First-principles data

| crystal | space group | theory | remark | real part of the refractive index | birefringence magnitude | measured |
|---|---|---|---|---|---|---|
| Mg2Si | Fm-3m | HSE06+D3 | of the electrons alone, at long wavelengths | 3.53 | 0.000 | refractive index = 3.65 |